Simulation summary

We ran DFT (r2SCAN) on the (100) TbCu₄Ag surface (F4̄3m, cubic) (top layer a half-occupied layer of Cu, then Ag and, on the other side, top layer a half-occupied layer of Cu, then Tb) and found that its average surface energy is 1.53 J/m^2 and its average of the principal surface stresses (mean of both faces, tension positive) is 1.2 N/m. We ran DFT (r2SCAN) on the (001) Sc₄TeS₂ surface (Cmcm, orthorhombic) (top layer ScTe, then Sc and, on the other side, top layer Sc, then S, Sc and S) and found that its average surface energy is 1.03 J/m^2 and its average of the principal surface stresses (mean of both faces, tension positive) is 0.6 N/m. When the (110) TaW surface (Cmmm, orthorhombic) (top layer W, then Ta and, on the other side, top layer Ta, then W) is calculated with DFT (r2SCAN), the average surface energy is 3.41 J/m^2 and the average of the principal surface stresses (mean of both faces, tension positive) is 3.0 N/m. We ran DFT (r2SCAN) on the (001) surface of Ca6Ag3Ge5 (Cm) (ending in CaGe over CaGe, CaGe, CaGe and Ca and, on the other side, ending in Ca over Ag and Ag) and found that its average surface energy is 0.78 J/m^2 and its average of the principal surface stresses (mean of both faces, tension positive) is 1.0 N/m. We ran DFT (r2SCAN) on the (10-11) surface of NiCu3 (R-3m) (ending in Cu over Cu and Ni and, on the other side, ending in Cu over Ni) and found that its average surface energy is 1.93 J/m^2 and its average of the principal surface stresses (mean of both faces, tension positive) is 1.4 N/m. When the (101̄0) PrPt₄B surface (P6/mmm, hexagonal) (top layer Pr₂Pt₂, then PtB and, on the other side, top layer PtB, then 4 Pt) is calculated with DFT (r2SCAN), the average surface energy is 1.61 J/m^2 and the average of the principal surface stresses (mean of both faces, tension positive) is 2.2 N/m. When the (001) CaYRh₂Ga surface (Imm2, orthorhombic) (top layer Ca, then Rh₂Ga and, on the other side, top layer Y, then Rh₂Ga) is calculated with DFT (r2SCAN), the average surface energy is 1.00 J/m^2 and the average of the principal surface stresses (mean of both faces, tension positive) is 1.8 N/m. We ran DFT (r2SCAN) on the (001) La₂RuRh₃P₄ surface (P4̄m2, tetragonal) (top layer a half-occupied layer of La, then Rh and, on the other side, top layer a half-occupied layer of La, then P) and found that its average surface energy is 1.54 J/m^2 and its average of the principal surface stresses (mean of both faces, tension positive) is 1.2 N/m. We ran DFT (r2SCAN) on the (001) surface of PdAuZn2 (P4/mmm) (ending in Zn over Pd and, on the other side, ending in Au over Zn) and found that its average surface energy is 1.20 J/m^2 and its average of the principal surface stresses (mean of both faces, tension positive) is 1.9 N/m. We ran DFT (r2SCAN) on the (0001) Sc₃Ti₅N₈ surface (R3̄m, rhombohedral) (top layer a half-occupied layer of Ti, then 4 N) and found that its average surface energy is 3.53 J/m^2 and its average of the principal surface stresses (mean of both faces, tension positive) is -2.5 N/m. We ran DFT (r2SCAN) on the (100) Gd₈Sn₃O₈ surface (C2/m, monoclinic) (top layer Sn, then O and, on the other side, top layer O, then Gd) and found that its average surface energy is 0.98 J/m^2 and its average of the principal surface stresses (mean of both faces, tension positive) is 0.1 N/m. We ran DFT (r2SCAN) on the (101̄1) MnCo₃ surface (P6̄m2, hexagonal) (top layer Co, then Co and Mn and, on the other side, top layer Co, then Mn) and found that its average surface energy is 1.83 J/m^2 and its average of the principal surface stresses (mean of both faces, tension positive) is -0.2 N/m. We ran DFT (r2SCAN) on the (001) BaAgSn₃ surface (I4mm, tetragonal) (top layer Ba, then Sn and, on the other side, top layer Ag, then 2 Sn) and found that its average surface energy is 0.62 J/m^2 and its average of the principal surface stresses (mean of both faces, tension positive) is 0.0 N/m. When the (100) surface of Sr2InGa7 (P-4m2) (ending in SrInGa3 over SrGa4 and, on the other side, ending in SrGa4 over SrInGa3) is calculated with DFT (r2SCAN), the average surface energy is 0.70 J/m^2 and the average of the principal surface stresses (mean of both faces, tension positive) is 1.6 N/m. We ran DFT (r2SCAN) on the (101) surface of Nb2RhPt (I4/mmm) (ending in Rh over Nb and, on the other side, ending in Nb over Pt) and found that its average surface energy is 2.71 J/m^2 and its average of the principal surface stresses (mean of both faces, tension positive) is 1.9 N/m. When the (101) Nb₂AuSn surface (I4/mmm, tetragonal) (top layer Sn, then Nb and, on the other side, top layer Nb, then Au) is calculated with DFT (r2SCAN), the average surface energy is 1.99 J/m^2 and the average of the principal surface stresses (mean of both faces, tension positive) is 2.0 N/m. When the (110) MgPd₂PtO₆ surface (Cmmm, orthorhombic) (top layer O, then PdPt and, on the other side, top layer O, then O and MgPd) is calculated with DFT (r2SCAN), the average surface energy is 1.92 J/m^2 and the average of the principal surface stresses (mean of both faces, tension positive) is 3.1 N/m. We ran DFT (r2SCAN) on the (0001) Nb₃AlC₂ surface (P6₃/mmc, hexagonal) (top layer Nb, then C and, on the other side, top layer Al, then Nb) and found that its average surface energy is 2.45 J/m^2 and its average of the principal surface stresses (mean of both faces, tension positive) is 1.1 N/m. When the (111) surface of full-Heusler Ni2HfSn (Fm-3m) (ending in Hf over Ni and, on the other side, ending in Ni over Sn) is calculated with DFT (r2SCAN), the average surface energy is 1.93 J/m^2 and the average of the principal surface stresses (mean of both faces, tension positive) is 2.4 N/m. We ran DFT (r2SCAN) on the (100) La₅Ir₄Sn₁₀ surface (P4/mbm, tetragonal) (top layer a half-occupied layer of Sn, then La and, on the other side, top layer a half-occupied layer of Sn, then Sn and La) and found that its average surface energy is 1.09 J/m^2 and its average of the principal surface stresses (mean of both faces, tension positive) is 1.6 N/m. When the (0001) La₂Zn₆Ge₃ surface (P6̄2m, hexagonal) (top layer Zn₃Ge₃, then La₂Zn₃ and, on the other side, top layer La₂Zn₃, then Zn₃Ge₃) is calculated with DFT (r2SCAN), the average surface energy is 1.24 J/m^2 and the average of the principal surface stresses (mean of both faces, tension positive) is 1.6 N/m. When the (213̄0) Nb₃S₄ surface (P6₃/m, hexagonal) (top layer S, then Nb, S, a half-occupied layer of S, S, Nb and Nb and, on the other side, top layer Nb, then a half-occupied layer of S, 2 S, Nb, Nb, S and Nb) is calculated with DFT (r2SCAN), the average surface energy is 0.93 J/m^2 and the average of the principal surface stresses (mean of both faces, tension positive) is 0.6 N/m. When the (001) surface of MnNi2Al3 (P4/mmm) (ending in Ni over Al and Ni and, on the other side, ending in Al over Mn) is calculated with DFT (r2SCAN), the average surface energy is 2.52 J/m^2 and the average of the principal surface stresses (mean of both faces, tension positive) is 1.9 N/m. We ran r2SCAN+rVV10 on the (311) Sr₈N₄S surface (F4̄3m, cubic) (top layer a half-occupied layer of Sr, then N, 2 Sr, Sr and Sr and, on the other side, top layer a half-occupied layer of Sr, then Sr and Sr) and found that its average surface energy is 0.61 J/m^2 and its average of the principal surface stresses (mean of both faces, tension positive) is 1.0 N/m. We ran DFT (r2SCAN) on the (001) surface of Y2CuGe6 (Amm2) (ending in 2 Ge over 2 Ge and Cu and, on the other side, ending in Y over Ge) and found that its average surface energy is 1.11 J/m^2 and its average of the principal surface stresses (mean of both faces, tension positive) is 0.5 N/m. We ran DFT (r2SCAN) on the (100) Ca₂Fe₂Si₂C surface (C2/m, monoclinic) (top layer Ca, then C and, on the other side, top layer Si, then Fe) and found that its average surface energy is 1.56 J/m^2 and its average of the principal surface stresses (mean of both faces, tension positive) is 0.2 N/m. We ran DFT (r2SCAN) on the (010) Fe₅B₆ surface (Cmmm, orthorhombic) (top layer Fe, then B and B) and found that its average surface energy is 2.30 J/m^2 and its average of the principal surface stresses (mean of both faces, tension positive) is 1.9 N/m. We ran DFT (r2SCAN) on the (010) TiFe₆Al₆ surface (Immm, orthorhombic) (top layer TiAl₄, then Al and, on the other side, top layer Al, then 6 Fe) and found that its average surface energy is 2.05 J/m^2 and its average of the principal surface stresses (mean of both faces, tension positive) is 1.7 N/m. When the (110) BaZn₅ surface (Cmcm, orthorhombic) (top layer a half-occupied layer of Zn, then Zn and, on the other side, top layer a half-occupied layer of Zn, then Ba) is calculated with DFT (r2SCAN), the average surface energy is 0.79 J/m^2 and the average of the principal surface stresses (mean of both faces, tension positive) is 0.6 N/m. When the (111) Ba₂Ru₃O₉ surface (I23, cubic) (top layer 3 O, then Ru₃O₆ and, on the other side, top layer BaO₃, then 3 O) is calculated with DFT (r2SCAN), the average surface energy is 1.00 J/m^2 and the average of the principal surface stresses (mean of both faces, tension positive) is 0.1 N/m. We ran DFT (r2SCAN) on the (100) Ir₃Si₄ surface (Pnma, orthorhombic) (top layer a half-occupied layer of Si, then Si and 2 Ir and, on the other side, top layer a half-occupied layer of Si, then Si and Ir) and found that its average surface energy is 2.03 J/m^2 and its average of the principal surface stresses (mean of both faces, tension positive) is 1.5 N/m. We ran DFT (r2SCAN) on the (10-11) surface of Pd25Ge9 (P-3) (ending in 3 Pd over Pd and, on the other side, ending in Pd over Pd and Pd) and found that its average surface energy is 1.45 J/m^2 and its average of the principal surface stresses (mean of both faces, tension positive) is 1.9 N/m.